Crystal & Symmetry & System & measured & Method & Remark & Result \\
\hline
a-In-Ga-Zn-O (In:Ga:Zn = 10:1:1) containing an O_i defect & - & site that forms a peroxide in charge state 0, with one O bonded to In at 2.23 and 2.25 Å and the other to Zn at 1.97 Å and In at 2.26 and 2.41 Å & - & HSE06 hybrid DFT & a learned potential made the glass; not checked against measurements, and a related check on crystals missed; a single hole may be bound too weakly; one site in one model & effective correlation energy U -0.47 eV \\
zirconium disilicide & Cmcm & (131) slab, outer planes as cut: Si2/ZrSi/Si/Zr at depths of 0.0/0.2/2.1/2.2 Å, axes: 3.7 × 14.8 × 3.7 Å & ZrSi2 (Cmcm): work function 3.95 eV & RPBE//rev-vdW-DF2 & not checked against measurements & work function 4.04 eV \\
the gas-phase dissociative ionization e⁻ + TaHCl2 → TaHCl⁺ + Cl + 2 e⁻ & - & - & - & r2SCAN-D4//ωB97X-D3(BJ) & not checked against measurements & thermochemical threshold energy at 0 K 12.79 eV \\
amorphous SiOCN with 11% H (modelled as Si40O40N18C10H14) & - & one Ar atom, at one cell's lowest site, centred 2.91 Å from the nearest atom of the undisturbed glass, closest contact Ar to H 2.90 Å & - & r2SCAN on r2SCAN+rVV10 geometries & not checked against measurements; the glass is a bond-switching model & solution energy (from the free gas, negative if bound) -0.09 eV \\
acac* + NH₃* → Hacac* + NH₂* on Ni(111) & - & Hacac: acetylacetone (enol), acac: acetylacetonate & - & harmonic transition-state theory on rev-vdW-DF2 & this method missed its lab check on barriers & log10 of the forward rate constant in s⁻¹ (200 °C, per site at unit coverages) 3.1; log10 of the forward rate constant in s⁻¹ (300 °C, per site at unit coverages) 4.7; log10 of the forward rate constant in s⁻¹ (400 °C, per site at unit coverages) 5.8; log10 of the backward rate constant in s⁻¹ (300 °C, per site at unit coverages) 9.4 \\
gas-phase dissociation HfEt(NMe2)2 → Hf(NMe2)2 + C2H5 & - & - & - & r2SCAN-D4//ωB97X-D3(BJ) & not checked against measurements & bond dissociation energy at 0 K 2.91 eV \\
polar orthorhombic (Pca21) HfO2 with Al on 12.5% of the cation sites and compensating vacancies on 3.12% of the O sites, with the dopants clustered on neighbouring sites & - & stress-free, Hf28Al4O62 cell, uniform polarization reversal with oxygen crossing the cation planes, through Pbcm & - & DFT-LDA & not checked against measurements & switching barrier 146.8 meV per formula unit; energy of the reversed state relative to the start, with the dopants left in place 48.8 meV per formula unit; spontaneous polarization (half the charge switched along c) 80.7 μC/cm² \\
4H-SiC & P63mc & P on Si's site next to interstitial C, 4H polytype, charge 0, spin 1/2, on the hexagonal site of Si, about Cs symmetry, nucleus: Si with 5 C at 1.86 to 2.21 Å, 2.21 Å from the atom with the most spin, mean of 2 alike & - & HSE06 hybrid DFT & the isotropic part lacks core polarization & principal ²⁹Si hyperfine value (smallest in size) -41.8 MHz; principal ²⁹Si hyperfine value (middle in size) -44.2 MHz; principal ²⁹Si hyperfine value (largest in size) -52.3 MHz \\
oxygen interstitial near the heterointerface of an amorphous HfO₂ film on amorphous In₃GaZn₂O₈ & - & 0.4 Å into the amorphous In3GaZn2O8 from interface 1, bonded to 1 Hf + 1 O + 2 Zn at charge 0, bonded to 2 In + 2 Zn at charge -2, Fermi level at the VBM of amorphous In3GaZn2O8, against O2 molecules & - & r2SCAN meta-GGA & one site in one model; not converged with the cell's size; not checked against measurements & formation energy (charge -1) 1.62 eV; formation energy (charge -2) 1.91 eV \\
Rh(CH₃)Cl₂* → RhCl₂* + CH₃* on Al/Rh-terminated RhAl(110) & - & - & - & RPBE//rev-vdW-DF2 & this method puts whole depositions too far uphill & reaction energy (each species adsorbed separately) -0.15 eV \\
monoclinic ZrO₂(-111), hydroxylated (4.5 bridging OH per nm²) & - & reaction O-H* + Ru(tmm)(CO)3 → O-Ru(CO)3(tmm·H)* (Ru(tmm)(CO)3 = tricarbonyl(trimethylenemethane)ruthenium) at a full inhibitor layer of butylphosphonic acid (bound by BuPO3H2 + OH* → PC4H10O3* + H2O; 4.5 per nm²), 1.33 nm² supercell & - & HSE06-D3(BJ)//r2SCAN+rVV10 & not checked against measurements; a structure isn't fully relaxed; from a constrained structure, not a true saddle; other bonds change too; the reference layer relaxed to a lower form & transition-state energy (relative to the separated reactants) 6.70 eV; activation barrier (from the adsorbed state) 7.29 eV; shift of the transition-state energy by the inhibitor (inhibited less uninhibited surface, each at its best site) 6.51 eV \\
MgO & Fm-3m & Ca on Mg's site, neutral, 1e20 defects/cm³ & - & PBEsol (partly with r2SCAN force constants) + T-matrix and Boltzmann transport & the same calculation in r2SCAN missed its lab check & mean phonon-defect scattering rate from the mass change alone (2 THz) 0.046 ns⁻¹; mean phonon-defect scattering rate from the mass change alone (3 THz) 0.28 ns⁻¹; mean phonon-defect scattering rate from the mass change alone (4 THz) 1.2 ns⁻¹; mean phonon-defect scattering rate from the mass change alone (6 THz) 17 ns⁻¹; mean phonon-defect scattering rate from the mass change alone (8 THz) 42 ns⁻¹; mean phonon-defect scattering rate from the mass change alone (12 THz) 12 ns⁻¹ \\
RP-phase Sr₃Hf₂O₇ & - & (001) film at +2% biaxial strain, space group Cmc21 & - & r2SCAN+rVV10 & not checked against measurements & strain energy relative to the stress-free cell 102.7 meV per formula unit; mean in-plane stress (positive if tensile) 4.7 GPa \\
a-Al₂O₃ with F coverage of 7.2 nm⁻² & - & surface Al atom (bonded to F and 4 O, and to N of the adsorbate; 1.7 Å below the adsorbate-free surface's top heavy atom) beside intact adsorbed pyridine, surface coverage 0.90 nm⁻² & - & r2SCAN ΔSCF on r2SCAN+rVV10 geometries & its lab check passed, but had no case like this; one small patch, and a learned potential made the glass; the surface is metastable, as it has a lower form; its calibration, in a metal, may not carry over & core-level Al 2p3/2 binding energy (from the vacuum level of the adsorbate-free surface, calibrated to one measured line) 81.52 eV \\
the gas-phase dissociative ionization e⁻ + BMe2(OSiMe3) → BMe2⁺ + OSiMe3 + 2 e⁻ & - & - & - & PBE0-D3(BJ)//ωB97X-D3(BJ) & not checked against measurements & thermochemical threshold energy at 0 K 12.28 eV \\
bare W(110) surface & - & reaction TaCl5 → TaCl4* + Cl* at a full inhibitor layer of butanethiol (bound by BuSH → C4H9* + S* + ½ H2; 2.7 per nm²), less one molecule per cell,, 1.48 nm² supercell & - & optB88-vdW//r2SCAN+rVV10 & not checked against measurements; an unconfirmed saddle; the inhibitors move aside, over an unknown barrier & transition-state energy (relative to the separated reactants) -2.65 eV; activation barrier (from the adsorbed state) 0.38 eV \\